formula; theory; separation work [J/m^2]; shortest interfacial contact distance [Å]; interfacial dipole [eV]
Ga₂Te₅(100) [I4/m]/MgF₂(100) [P4₂/mnm]; r2SCAN+rVV10; 0.128; 3.10; -0.198